r²SCAN+rVV10 run on wurtzite Zn0.67Mg0.33O with Na on 8.33% of the cation sites and compensating vacancies on 4.17% of the O sites, stress-free, one quasi-random Zn28Mg16Na4O46 cell, single domain (remark: this method missed its lab check) finished: piezoelectric constant d33 = 19.2 pm/V, piezoelectric constant d31 = -7.9 pm/V, piezoelectric constant d15 = -13.7 pm/V, piezoelectric constant d33,f of a clamped film (along c) = 10.13 pm/V
r²SCAN+rVV10 run on cation-deficient wurtzite Zn₀.₆₇Mg₀.₃₃O with 2.08% of cation sites vacant to compensate In on 4.17% of cation sites, 0 GPa, Zn₂₉Mg₁₆In₂O₄₈ quasirandom supercell, single configuration, one polar domain (remark: this method missed its lab check; functionals disagree widely) finished: piezoelectric constant d33 = 23.6 pm/V, piezoelectric constant d33,f of a clamped film (along c) = 11.30 pm/V
r²SCAN+rVV10 run on wurtzite Zn0.67Mg0.33O with Ga on 8.33% of the cation sites and compensating vacancies on 4.17% of the cation sites, stress-free, one quasi-random Zn26Mg16Ga4O48 cell, single domain (remark: this method missed its lab check) finished: piezoelectric constant d33 = 28.6 pm/V, piezoelectric constant d31 = -11.3 pm/V, piezoelectric constant d15 = -10.8 pm/V, piezoelectric constant d33,f of a clamped film (along c) = 12.80 pm/V
DFT-r2SCAN run on wurtzite AlN with Mg on 25% of the cation sites and Hf on 25% of the cation sites, with the dopants filling adjacent basal planes in turn, stress-free, Al24Mg12Hf12N48 cell, single domain (remark: the same calculation in r2SCAN+rVV10 missed its lab check) finished: piezoelectric constant d33 = 9.8 pm/V, piezoelectric constant d31 = -4.1 pm/V, piezoelectric constant d15 = -5.8 pm/V, piezoelectric constant d33,f of a clamped film (along c) = 5.86 pm/V
DFT (LDA) run on polar orthorhombic (Pca21) HfO2 with Sr on 3.12% of the cation sites and Nb on 6.25% of the cation sites, stress-free, one quasi-random Hf29Nb2SrO64 cell, single domain, axis 1 the long one and 3 along the polarization as counted from fluorite (remark: not checked against measurements) finished: piezoelectric constant d33 = -2.6 pm/V, piezoelectric constant d31 = -1.8 pm/V, piezoelectric constant d32 = -1.8 pm/V, piezoelectric constant d15 = -1.5 pm/V, piezoelectric constant d24 = 8.4 pm/V, piezoelectric constant d33,f of a clamped film (along c) = -3.91 pm/V
DFT-HSE06 run on polar Pca2₁ ZrO₂ with cation-site fractions of 3.12% Si and 3.12% Sn, at zero stress, single quasirandom Zr₃₀SiSnO₆₄ supercell without domain walls, tensor axes: 1 long axis, 3 along P (P = 0 in fluorite) (remark: not checked against measurements) finished: piezoelectric constant d33 = -2.7 pm/V, piezoelectric constant d31 = -8.4 pm/V, piezoelectric constant d32 = -2.1 pm/V, piezoelectric constant d15 = -9.5 pm/V, piezoelectric constant d24 = 8.9 pm/V, piezoelectric constant d33,f of a clamped film (along c) = -4.96 pm/V
DFT (LDA) run on polar orthorhombic (Pca21) Hf0.25Zr0.75O2 with Mg on 3.12% of the cation sites and compensating vacancies on 1.56% of the O sites, stress-free, one quasi-random Zr24Hf7MgO63 cell, single domain, axis 1 the long one and 3 along the polarization as counted from fluorite (remark: not checked against measurements) finished: piezoelectric constant d33 = -2.9 pm/V, piezoelectric constant d31 = -0.4 pm/V, piezoelectric constant d32 = -2.9 pm/V, piezoelectric constant d15 = -1.8 pm/V, piezoelectric constant d24 = 9.3 pm/V, piezoelectric constant d33,f of a clamped film (along c) = -4.05 pm/V
DFT (LDA) run on Hf/C co-substituted wurtzite Al₀.₆₇Sc₀.₃₃N (8.33% of cation sites Hf, 8.33% of anion sites C), 0 GPa, Al₂₈Sc₁₆Hf₄C₄N₄₄ quasirandom supercell, single configuration, one polar domain (remark: the same calculation in r2SCAN+rVV10 missed its lab check) finished: piezoelectric constant d33 = 55.7 pm/V, piezoelectric constant d31 = -18.8 pm/V, piezoelectric constant d15 = -1.6 pm/V, piezoelectric constant d33,f of a clamped film (along c) = 22.24 pm/V